Computed values

At the PBEsol on r2SCAN geometries level, Fe migration by the vacancy mechanism in TaB2 [P6/mmm] (on Ta's site, paired with a vacancy of Ta) shows a magnetic moment of Fe in the lowest-energy state of 0 Bohr magnetons. At the optB86b-vdW on r2SCAN geometries level, Fe migration by the interstitial mechanism in ZrSi2 [Cmcm] (axes c < a < b) shows a magnetic moment of Fe at the transition state of 0 Bohr magnetons.